Calculated properties

Q: What does HSE06 on r2SCAN geometries give for a Zn atom (neighbours O at 1.94, 2.04 and 2.10 Å; H at 1.66 Å; nearest metal Ga at 3.00 Å; 1.59 Å from the defect) at an O vacancy holding one H (charge -1; as H on metal; the missing O was bonded to 2 In and 2 Zn; nearest metals Zn at 1.6 Å, Zn at 2.2 Å, In at 2.3 Å, In at 2.6 Å and Zn at 3.1 Å) in glassy InGaZnO4 (remark: such values missed their lab check; a learned potential made the glass; it may ionize in a larger cell; metals trap two of the electrons, and in HSE06 such forms are almost never as stable as charge +1; includes a lasting rearrangement of the glass)?
A: The ⁶⁷Zn quadrupole coupling constant (C_Q) is -17.5 MHz and the asymmetry ηQ of the quadrupole coupling tensor is 0.39.